First-principles data

When triclinic C8H9NO (space group P-1, #2) is calculated with r²SCAN+rVV10 shifted to the HSE06 gap, the optical absorption edge at 1 μm⁻¹ (direct transitions only) is 4.43 eV, the theoretical absorption onset relative to the band gap is 0.04 eV, the optical absorption edge at 10 μm⁻¹ (direct transitions only) is 4.48 eV, the 589 nm absorption coefficient due to k-conserving transitions is 0.00 per μm and the photovoltaic efficiency limit of a 0.5 μm film from direct optical transitions is 0.0 %.